Simulation summary

With ωB97M-V//r2SCAN+rVV10, we obtain for the reaction Co(CO)2* + H2 → CoH(CO)2* + H* (with that H on an atom that held the fragment) on amorphous SiO₂ at 4.1 OH·nm⁻² bearing the O-Co(CO)₂* species left when CoCp(CO)2 reacts with O-H* and gives off C5H6 (surface cell area 1.45 nm²) (remark: not checked against measurements; a higher saddle may lie on the way; a lower path may exist; one patch of a glass that a learned potential made; other bonds change too; the precursor's own reaction is doubtful; the slab has a lower form) an activation barrier (from the adsorbed state) of 0.94 eV and a transition-state energy (relative to the separated reactants) of 0.90 eV.
With r2SCAN+rVV10, we obtain for bis(ethylcyclopentadienyl)ruthenium adsorbed on a full inhibitor layer of (dimethylamino)dimethyl(octyl)silane (bound by SiMe2(nOct)(NMe2) → SiC12H28N* + ½ H2; 1.3 per nm²) on clean Cu(111) (surface cell area 1.48 nm²) (remark: not checked against measurements) a molecular adsorption energy (negative if bound) of -0.75 eV.